Simulation summary

* RhSn contact on ZnS(001): r2SCAN meta-GGA interface energy 1.16 J/m²
* Ba2NF(10-14) [R-3m]/SrTiO3(100) [Pm-3m] heterojunction: r²SCAN+rVV10 with HSE06 band edges valence offset (film less substrate) 1.67 eV, conduction offset (film less substrate) 0.17 eV
* Al0.75Ga0.25As0.9375P0.0625/GaAs heterostructure, coherently strained to (001)-oriented GaAs: HSE06+SOC electron barrier from the first layer into the second -0.201 eV, hole barrier from the first layer into the second -0.464 eV, computed first layer's gap 1.969 eV, computed second layer's gap 1.304 eV
* BaTiO3/KTa0.5Nb0.5O3 on BaTiO3(001): a dielectric-dependent hybrid+SOC (remark: this method failed a lab check: barrier for electrons) electron barrier from the first layer into the second -0.133 eV
* P-43m Cu3VS4(110) on Pna21 MgSiN2(010): r²SCAN+rVV10 with HSE06 band edges valence offset (film less substrate) 1.70 eV, conduction offset (film less substrate) -1.89 eV
* Ni2Si(101) with a Cu(111) overlayer: r²SCAN+rVV10 work of separation 3.45 J/m², work of adhesion (at most twice the metal's surface energy) 3.45 J/m², contact angle 30 degrees, spacing 1.77 Å
* Pm-3m TmAu(110) on C2/m Ta2Te3(20-1): r²SCAN+rVV10 work of separation 1.30 J/m², shortest distance across 2.76 Å, contact potential -1.30 eV
* TiZn2 contact on Si(001): r²SCAN with HSE06 band edges (remark: this method failed its lab check) electron barrier 0.33 eV, hole barrier 0.78 eV
* amorphous Sr0.6Si0.4O1.02N0.25/GaN interface: r²SCAN with hybrid band edges (remark: a learned potential made the glass; this method failed a lab check: barrier for electrons) electron barrier 1.785 eV
* Si→N substitution at the NiSi2/Si(111) interface (type B), 1.95×10¹⁴ per cm²: HSE06 hybrid DFT (remark: another sort of site lies lower; an idealized interface; the same calculation in r2SCAN failed its lab check) segregation energy (from the interior of Si) -0.13 eV, segregation energy (from the interior of NiSi2) -0.67 eV, partition energy (inside NiSi2 less inside Si) 0.54 eV, shift of the electron barrier (doped less clean) -0.08 eV
* SrZn2P2(0001) [P-3m1]/K2Pt(111) [Fm-3m] heterojunction: r²SCAN+rVV10 with HSE06 band edges valence offset (film less substrate) 0.61 eV, conduction offset (film less substrate) 0.23 eV
* Li2PdO2(001) [Immm] on YCuO2(10-10) [P63/mmc]: r²SCAN+rVV10 work of separation 0.74 J/m², shortest distance across 1.88 Å, interface dipole -1.08 eV